Computed values

crystal, symmetry, method, remark, energy difference ΔE with respect to the fluorite structure [meV atom⁻¹]
H₂Ti, P4₂/mnm, PET-OMAD-S (machine-learned potential), doubtful: it relaxed to a cell whose proportions differ from the given one's by over 8%, 239.9